| Formula | Symmetry | System | Theory | Calculated band gap [eV] |
|---|---|---|---|---|
| Zr3Se2 | I4/mmm | (100)-oriented surface, 3.7 Å film | r2SCAN+SOC | 0.0 |